formula, space group, case, theory, remark, result
Sn₂PtS₆, No. 12, -, rev-vdW-DF2, -, V/N 22 Å^3/atom
ferrocene (C₁₀H₁₀Fe), No. 14, -, HSE06+D3(BJ), -, V/N 9 Å^3/atom
YSn₃, No. 139, -, PBEsol, -, V/N 26 Å^3/atom
PbMgSSe, R-3m, -, PBEsol, -, V/N 23 Å^3/atom
body-centered cubic Nb, -, +1.6% biaxial strain parallel to (110), rev-vdW-DF2, -, electronic density of states near the Fermi level (within about 0.2 eV) 1.571 states/eV per atom; avg. Fermi velocity vF 5.386 10⁵ m/s; elastic strain energy 3.372 meV per atom; average of the two in-plane principal stresses (tension taken as positive) 1.412 GPa
Y₃CoC₄, No. 12, lattice fixed to that of Ca₃CoC₄, r²SCAN, -, electronic density of states near the Fermi level (within about 0.2 eV) 0.355 states/eV per atom; VRH shear modulus G 33.62 GPa; Young's modulus (Voigt–Reuss–Hill average) 88.14 GPa; Voigt-Reuss-Hill Poisson ratio ν_VRH 0.311; longitudinal wave velocity of the polycrystalline aggregate 4.912 km s⁻¹; transverse wave speed cT in a polycrystalline solid 2.573 km s⁻¹
TaMnPd₆, No. 123, -, HSE06, -, net magnetic moment μ 0.6 μB/atom
C₅H₄Br₂OS₂, No. 15, -, MACE-MPA-0+D3(BJ) (machine-learned potential), without LO-TO splitting, highest Γ-point phonon frequency 3136 1/cm
CuPbF₆, No. 147, -, HSE06, doubtful, largest on-site spin moment 1.197 μB
CuIn₃Sb₂Se₂, No. 115, -, HSE06, -, calculated minimum direct band gap 0.188 eV
FePd4Ni4, I4/mmm, -, EAM (force field), -, wavenumber of the lowest-lying optical phonon at the Brillouin zone centre (negative if imaginary) 107.1 1/cm
Ir₃GaC, No. 221, -, r²SCAN, -, calculated VBM–CBM gap 0.0 eV
1T-TiTe2, P-3m1, "+1% uniaxial strain along [11-20], other dimensions held", r2SCAN+D3(BJ), -, mean nearest-neighbor separation 2.760 angstrom; minimum first-shell distance around Te 2.760 angstrom; longest Te bond length in the first coordination shell 2.768 angstrom
Au₃Cu₄Si, No. 123, 3 GPa, r²SCAN, -, lattice constant a 2.785 angstrom; lattice parameter c 14.24 angstrom; mass density 13.12 g cm⁻³; mean nearest-neighbor separation 2.615 angstrom; minimum first-shell distance around Cu 2.492 angstrom; longest Cu bond length in the first coordination shell 3.053 angstrom
Ga₄NP₃, No. 156, [11̄00] axis strained uniaxially by -1%, r²SCAN, -, optical reflectivity at a wavelength of 589 nm 27.41 %; refractive index at a wavelength of 589 nm 3.188; imaginary part of the refractive index at 589 nm 0.173; refractive index at a wavelength of 193 nm 1.871; imaginary part of the refractive index at 193 nm 2.783
W₅Ge, No. 65, -, r²SCAN, -, V/N 16 Å^3/atom
CoLa2MnO6, R-3, -, PBEsol, -, formation energy from the elements -2.5 eV per atom
Sc3FeN, Pm-3m, -, r²SCAN, -, V/N 17 Å^3/atom
Ta₂S₅, No. 15, -, GW (G0W0@HSE06), -, calculated minimum direct band gap 1.358 eV
Ca2Sc3Se6, C2/m, -, MACE-MPA-0 (machine-learned potential), without LO-TO splitting, highest Γ-point phonon frequency 237 1/cm
PbLaAgSe₃, No. 11, -, r²SCAN, -, mass density 6.761 g cm⁻³; mean nearest-neighbor separation 2.873 angstrom; lattice constant a 8.748 angstrom; unit cell dimension b 4.270 angstrom; lattice parameter c 9.280 angstrom; lattice parameter β (conventional cell) 101.8 degrees
MgCd₂Zn₂O₅, No. 8, -, AM05, -, hole eff. mass (directional harmonic avg.) 0.384 mₑ
Ta2Se5, C2/c, -, MACE-MPA-0 (machine-learned potential), -, V/N 25 Å^3/atom
MgZn₄S₃Se₂, No. 44, -, r²SCAN, -, formation energy from the elements -1.0 eV per atom
CuPtNi2Al2, Amm2, "+1.6% uniaxial strain along [001], other dimensions held", r²SCAN, -, mean nearest-neighbor separation 2.544 angstrom; minimum first-shell distance around Cu 2.564 angstrom; longest Cu bond length in the first coordination shell 2.678 angstrom
ThSeF₂, No. 59, -, HSE06, -, CBM effective mass 1.37 mₑ
Sc₂MnCuAl₄, No. 38, -, SevenNet-l3i5 (machine-learned potential), -, bulk modulus K 92 GPa
MgHgMn2Te4, R3m, -, MACE-MPA-0 (machine-learned potential), not the ground state, bulk modulus K 40 GPa
SnC, R3m, -, r²SCAN, -, V/N 16 Å^3/atom
β-Mn-type Mo₃Al₂C, -, "(110) plane strained biaxially by +3%, remaining dimensions unchanged", r²SCAN, -, mean nearest-neighbor separation 2.315 angstrom; minimum first-shell distance around Mo 2.172 angstrom; longest Mo bond length in the first coordination shell 2.225 angstrom
CoRuCu₁₀, No. 6, -, PET-OMat-S (machine-learned potential), -, energy per atom referenced to the Cm atomic arrangement -0.596 meV per atom
W₂MoGe₂Si₄, No. 42, under +4.5% shear between [001] and [100], PBEsol, -, calculated VBM–CBM gap 0.0 eV